Calculated properties

PBE0-D3(BJ) on r2SCAN+rVV10 geometries run on amorphous MgSiO3 network, one H2O molecule (remark: not checked against measurements; a learned potential made the glass; for the intact gas, which may also react with the glass) finished: solution energy at the most stable site (relative to the free gas, negative if bound, median of 5 cells) = -1.36 eV
r2SCAN on r2SCAN+rVV10 geometries run on Si27C18O45H54 model of porous organosilicate glass (SiCOH) with two methyls for every three silicon atoms, one NO molecule (remark: not checked against measurements; the glass is a bond-switching model; the search can miss sites where the gas takes an electron or reacts) finished: solution energy at the most stable site (relative to the free gas, negative if bound, median of 5 cells) = -0.09 eV